We ran r²SCAN+rVV10 on the band of the bend of CH bonded to two C and Ru (mixed with the C-C stretch of CH bonded to two C and Ru; the 3rd highest in wavenumber of 5 such; 2 modes per cell) at the reacting site before the step O-Ru(C5H5)* + HCOOH → O-Ru(O2CH)* + CpH (earlier: RuCp2 binds at O-H and loses Cp as CpH) on α-cristobalite SiO2(101) with a single-silanol density of 4.9 nm⁻² (cell covering 1.6 square nanometres) (remark: not checked against measurements) and found that its infrared intensity (per cell, field normal to the surface) is 8.4 km/mol.
We ran r²SCAN+rVV10 on the band of the rock of GeH3 bonded to Si (mixed with the motion of the slab's own bonds; 2 modes per cell) at the reacting site after the step GeH4(g) → GeH3* + H* (at the two atoms of one dimer (bare Si and bare Sn)) on clean Si(001)-2×1 (2.4 nm² cell) (remark: not checked against measurements; the product may have lower forms) and found that its infrared intensity (per cell, field normal to the surface) is 1.9 km/mol.